DFT results

O vacancy with added OH near the interface of nitrided SiO2 on the polar faces of 4H-SiC, 0.9 Å deep in nitrided amorphous SiO₂, counted from interface 1 (Si face (0001) of 4H-SiC) by HSE06 (remark: one site in one model; a metastable level; a lower structure may be missing; this method missed its lab check) → position of the 0/-1 charge transition level relative to the valence-band maximum of 4H-SiC 2.87 eV